{"formula": "Sr3GdCoO6", "sg": "R-3c", "xc": "r2SCAN+U shifted to the HSE06 gap", "index of refraction at 589 nm for light polarized perpendicular to the c-axis": 2.02, "refractive index n in the crystallographic c direction at λ = 589 nm": 2.12}
{"formula": "KLi₂PbF₈", "sg": "P-1", "xc": "r2SCAN shifted to the HSE06 gap", "589 nm refractive index along an indicatrix axis inclined at 25° to b": 1.43, "n(589 nm) at 33° from c": 1.45, "principal refractive index at 589 nm (36° from a)": 1.58}
{"formula": "NiPuF₆", "sg": "R-3", "xc": "r2SCAN+U shifted to the HSE06 gap", "index of refraction at 589 nm for light polarized perpendicular to the c-axis": 1.57, "refractive index n in the crystallographic c direction at λ = 589 nm": 1.62}
{"formula": "Zn₂Ti₃O₈", "sg": "C2/m", "xc": "r2SCAN shifted to the HSE06 gap", "refractive index at 589 nm for light polarized almost perpendicular to the bc plane": 2.12, "refractive index n_b at 589 nm": 2.31, "n(589 nm) at 8° from c": 2.34}
{"formula": "BaLa₄Co₅O₁₅", "sg": "P-1", "xc": "r2SCAN+U shifted to the HSE06 gap", "principal refractive index at 589 nm (29° from a)": 3.01, "n(589 nm) at 24° from c": 3.14, "589 nm refractive index along an indicatrix axis inclined at 40° to b": 3.66}
{"formula": "Rb₂PbHf₃O₈", "sg": "R3m", "xc": "r2SCAN shifted to the HSE06 gap", "index of refraction at 589 nm for light polarized perpendicular to the c-axis": 1.99, "refractive index n in the crystallographic c direction at λ = 589 nm": 1.86}
{"formula": "AsI3", "sg": "P-31m", "xc": "r2SCAN+rVV10 shifted to the HSE06 gap", "index of refraction at 589 nm for light polarized perpendicular to the c-axis": 3.67, "refractive index n in the crystallographic c direction at λ = 589 nm": 3.29, "measured": "AsI3 (D0_5 type, R-3): refractive index = 2.59 (single crystal, in the basal plane); AsI3 (hexagonal, R-3): refractive index = 2.23 (at 589 nm, along c, approximate)"}
{"formula": "Ag2In2SiS6", "sg": "Cc", "xc": "r2SCAN shifted to the HSE06 gap", "refractive index n_b at 589 nm": 2.53, "n(589 nm) at 35° from c": 2.56, "principal refractive index at 589 nm (15° from a)": 2.57}